DFT results

GeSi3 [P-4m2], Cu substitutional on Si (CuSi), ordered alloy, Wyckoff 2g, site coordination 2 Si + 2 Ge, d_avg = 2.38 Å by DD-RSH-CAM (remark: a further charge may be stable; this method missed its lab check) -> highest stable charge state 0.00 e